With r²SCAN+rVV10, we obtain for CsPd$_{5}$BiS$_{2}$ (I4mm, no. 107) a net magnetic moment of 0.00 μB/atom.

With r²SCAN+rVV10, we obtain for BaLi2N2Sr (P-3m1) a net magnetic moment of 0.00 μB/atom.

Calculations on Ca$_{3}$C$_{2}$H$_{2}$(CN$_{2}$) (Cm, no. 8) with r²SCAN+rVV10 yield a net magnetic moment of 0.00 μB/atom.

Calculations on Tl$_{2}$PbHfSe$_{4}$ (C2/c, no. 15) with r²SCAN+rVV10 yield a net magnetic moment of 0.00 μB/atom.

With r²SCAN, we obtain for TlHgTaF$_{6}$ (F-43m, no. 216) a net magnetic moment of 0.00 μB/atom.

With rev-vdW-DF2, we obtain for SrCu$_{3}$O$_{4}$ (Pmmm, no. 47) a net magnetic moment of 0.00 μB/atom.

With r²SCAN+rVV10, we obtain for lithium nitrate (R-3c, no. 167) a net magnetic moment of 0.00 μB/atom.

With r²SCAN, we obtain for potassium metaantimonate (R-3, no. 148) a net magnetic moment of 0.00 μB/atom.

Calculations on K$_{2}$GaSbSe$_{4}$ (C2, no. 5) with r²SCAN yield a net magnetic moment of 0.00 μB/atom.

With r²SCAN, we obtain for Mg$_{4}$PdPt$_{3}$ (P4/mmm, no. 123) a net magnetic moment of 0.00 μB/atom.

With r²SCAN, we obtain for Cs$_{2}$SrHfO$_{4}$ (Pc, no. 7) a net magnetic moment of 0.00 μB/atom.

Calculations on Cs$_{2}$TlI$_{3}$ (P-3m1, no. 164) with r²SCAN yield a net magnetic moment of 0.00 μB/atom.

With r²SCAN, we obtain for CsB(OH)$_{4}$ (P42$_{1}$2, no. 90) a net magnetic moment of 0.00 μB/atom.

Calculations on ScCoGeH (P4/nmm) with r²SCAN yield a net magnetic moment of 0.00 μB/atom.

With r²SCAN, we obtain for BaNdO(BO$_{3}$) (Pm, no. 6) (remark: 4f moments left out) a net magnetic moment of 0.00 μB/atom.

Calculations on Ir3DyB2 (#191) with r²SCAN (remark: 4f moments left out) yield a net magnetic moment of 0.00 μB/atom.

Calculations on zirconium chloride (P2/c, no. 13) with r²SCAN+D4 yield a net magnetic moment of 0.00 μB/atom.

With r²SCAN, we obtain for Pa$_{2}$V$_{3}$Os (R-3m, no. 166) (remark: the magnetic order is undecided) a net magnetic moment of 0.00 μB/atom.

Calculations on AlB2-type HfB2 (P6/mmm) with r²SCAN yield a net magnetic moment of 0.00 μB/atom.

With r²SCAN, we obtain for RaBeO$_{2}$ (Cmce, no. 64) a net magnetic moment of 0.00 μB/atom.

With r²SCAN+rVV10, we obtain for RbBCl4 (I41/a) a net magnetic moment of 0.00 μB/atom.

Calculations on zircon-type ScAsO4 (I41/amd) with r²SCAN+D4 yield a net magnetic moment of 0.00 μB/atom.

Calculations on Zr$_{2}$TcIr (Fm-3m, no. 225) with r²SCAN yield a net magnetic moment of 0.00 μB/atom.

Calculations on CaSbS$_{2}$I (C2/m, no. 12) with r²SCAN+rVV10 yield a net magnetic moment of 0.00 μB/atom.

With r²SCAN, we obtain for KBe2(BO3)F2 (R32) a net magnetic moment of 0.00 μB/atom.

Calculations on Li$_{2}$HgBr$_{4}$ (Pc, no. 7) with GGA-PBEsol yield a net magnetic moment of 0.00 μB/atom.

With vdW-DF3-opt2, we obtain for lutetium oxide iodide (P4/nmm, no. 129) a net magnetic moment of 0.00 μB/atom.

Calculations on Co2InP2 (I4/mmm) with GGA-PBEsol yield a net magnetic moment of 0.00 μB/atom.

With r²SCAN+D4, we obtain for ordered Ga$_{0.5}$Al$_{0.5}$Cl$_{2}$ (P4/n, no. 85) a net magnetic moment of 0.00 μB/atom.

With r²SCAN, we obtain for YZrP (Pnma, no. 62) a net magnetic moment of 0.00 μB/atom.

With r²SCAN, we obtain for LiHCl$_{2}$ (P-42$_{1}$m, no. 113) a net magnetic moment of 0.00 μB/atom.

Calculations on SrAgCd (Imm2) with r²SCAN yield a net magnetic moment of 0.00 μB/atom.